Ag2Al (space group C2/c) by DFT-HSE06 (remark: doubtful: it includes the strain energy of another functional's geometry) => E_form -0.06 eV/atom